Relaxed structures from a DFT study of a free-standing 5.05 nm thick (110) film of RhAl (Pm-3m); 24 atomic layers

They can include metastable forms, forms that only their symmetry keeps from distorting, and reference structures, such as a clean host or a free molecule. Many lattices were held, and may come from another functional.

A film (24 Al and 24 Rh atoms), relaxed in PBEsol:
48
Lattice="2.9774 0 0 0 4.2107 0 0 0 63.4" pbc="T T F"
Al 1.489 0 7.401
Rh 0 2.105 7.591
Rh 0 0 9.645
Al 1.489 2.105 9.568
Al 1.489 0 11.688
Rh 0 2.105 11.716
Rh 0 0 13.815
Al 1.489 2.105 13.793
Al 1.489 0 15.907
Rh 0 2.105 15.91
Rh 0 0 18.013
Al 1.489 2.105 18.013
Al 1.489 0 20.119
Rh 0 2.105 20.12
Rh 0 0 22.226
Al 1.489 2.105 22.225
Al 1.489 0 24.332
Rh 0 2.105 24.331
Rh 0 0 26.437
Al 1.489 2.105 26.437
Al 1.489 0 28.542
Rh 0 2.105 28.543
Rh 0 0 30.648
Al 1.489 2.105 30.647
Al 1.489 0 32.753
Rh 0 2.105 32.752
Rh 0 0 34.857
Al 1.489 2.105 34.858
Al 1.489 0 36.963
Rh 0 2.105 36.963
Rh 0 0 39.069
Al 1.489 2.105 39.068
Al 1.489 0 41.175
Rh 0 2.105 41.174
Rh 0 0 43.28
Al 1.489 2.105 43.281
Al 1.489 0 45.387
Rh 0 2.105 45.387
Rh 0 0 47.49
Al 1.489 2.105 47.493
Al 1.489 0 49.607
Rh 0 2.105 49.585
Rh 0 0 51.684
Al 1.489 2.105 51.712
Al 1.489 0 53.832
Rh 0 2.105 53.755
Rh 0 0 55.809
Al 1.489 2.105 55.999

A film (24 Al and 24 Rh atoms), relaxed in r2SCAN:
48
Lattice="2.9774 0 0 0 4.2107 0 0 0 63.4" pbc="T T F"
Al 1.489 0 7.405
Rh 0 2.105 7.583
Rh 0 0 9.644
Al 1.489 2.105 9.562
Al 1.489 0 11.689
Rh 0 2.105 11.718
Rh 0 0 13.817
Al 1.489 2.105 13.796
Al 1.489 0 15.907
Rh 0 2.105 15.912
Rh 0 0 18.014
Al 1.489 2.105 18.013
Al 1.489 0 20.118
Rh 0 2.105 20.121
Rh 0 0 22.226
Al 1.489 2.105 22.225
Al 1.489 0 24.331
Rh 0 2.105 24.331
Rh 0 0 26.437
Al 1.489 2.105 26.436
Al 1.489 0 28.542
Rh 0 2.105 28.542
Rh 0 0 30.647
Al 1.489 2.105 30.648
Al 1.489 0 32.752
Rh 0 2.105 32.753
Rh 0 0 34.858
Al 1.489 2.105 34.858
Al 1.489 0 36.964
Rh 0 2.105 36.963
Rh 0 0 39.069
Al 1.489 2.105 39.069
Al 1.489 0 41.175
Rh 0 2.105 41.174
Rh 0 0 43.279
Al 1.489 2.105 43.282
Al 1.489 0 45.387
Rh 0 2.105 45.386
Rh 0 0 47.488
Al 1.489 2.105 47.493
Al 1.489 0 49.604
Rh 0 2.105 49.583
Rh 0 0 51.682
Al 1.489 2.105 51.711
Al 1.489 0 53.838
Rh 0 2.105 53.756
Rh 0 0 55.817
Al 1.489 2.105 55.995
